Simulation summary

| Crystal | Symmetry | System | Theory | Remark | Result |
|---|---|---|---|---|---|
| Hf3Pd2CuZn3 | P-62m | - | DFT (LDA) | doubtful: it includes the strain energy of another functional's geometry | formation enthalpy -0.46 eV atom⁻¹ |
| Ag2PbBr4 | C2/m | Cl_Br (2-fold site), on 1 of 16 sublattice sites | WC | doubtful: it includes the strain energy of another functional's geometry | substitution energy -0.16 eV |
| Ga2AlAs3 | C2 | - | DFT-r2SCAN | - | direction-averaged hole mass mh (harmonic mean) 0.173 m0 |
| HfTa5W6 | Immm | - | PET-OMat-S (machine-learned potential) | - | G_VRH 56.73 GPa; Young's modulus E in the Hill approximation 156.8 GPa; Poisson's ratio (Hill) 0.382; polycrystalline longitudinal elastic wave velocity vl 4.114 km/s; shear sound speed (polycrystalline) 1.801 km/s; θD from elastic constants 234.1 K |